## diffusion of the Ni self-interstitial along the (011) twin boundary in MnP-type NiSi
r²SCAN results
remark: not checked against measurements
E_segr vs the same defect in bulk NiSi (<0 = bound): -0.21 eV